Calculated properties

Within r2SCAN with HSE06 band edges, Ir replacing Si (Ir$_\text{Si}$) in sinoite (Si$_2$ON$_2$) (growth conditions chosen to minimise the dopant's formation energy, chemical potentials of -0.01 eV (Ir) and -1.69 eV (Si) referenced to the elements) (remark: not converged with the cell's size; an unsure finite-size correction; not checked against measurements) is found to have a defect formation energy at the valence band maximum (q = -3) of 19.65 eV and a defect formation energy at the valence band maximum (q = -4) of 25.70 eV.

The reaction Si-O + H2O → Si-OH + H-O of one molecule with one Si-O bond in HfSiO$_4$ in non-crystalline form (attack at the Si of one SiO4 unit, 1.62 Å bond taken as typical, leaving O shared by 2 Si with a bridging angle of 140°) was studied in rev-vdW-DF2 on r2SCAN+rVV10 geometries (remark: not checked against measurements; a learned potential made the glass; other bonds change too; the search is unsure in glasses with a metal), where its reactant complex energy with respect to the isolated molecule and the empty glass equals -1.13 eV.